Calculated properties

Task: estimate the r2SCAN ΔSCF on r2SCAN+rVV10 geometries result for a surface Al atom (bonded to 3 O, and to F of the adsorbate; 0.3 Å above the adsorbate-free surface's top heavy atom) beside reacted CF3COOH (split into C2F3O2 (on Al) and H (on O)) on bare α-Al2O3(0001) (coverage 0.73 per nm²) (remark: its lab check passed, but had no case like this; other products may be lower).
Answer: Al 2p3/2 CLS relative to the substrate component 0.40 eV, initial-state Al 2p3/2 chemical shift referenced to the substrate signal -0.10 eV and ΔBE_final(Al 2p3/2) vs. substrate peak 0.50 eV